Calculated properties

Calculations on a Ga atom (with a share of the trapped electrons; neighbours O at 1.87, 1.91 and 1.98 Å; nearest metal In at 2.70 Å; 1.52 Å from the defect) at an O vacancy (charge 0; the missing O was bonded to 1 In, 1 Ga and 1 Zn; nearest metals Ga at 1.5 Å, In at 1.9 Å, Zn at 3.0 Å, Zn at 3.4 Å and Zn at 3.7 Å) in amorphous InGaZnO4 of low density (5.24 g/cm³) with r2SCAN (remark: such values missed their lab check; a learned potential made the glass) yield a ⁷¹Ga quadrupolar coupling constant C_Q of -26.5 MHz and an asymmetry ηQ of the quadrupole coupling tensor of 0.55.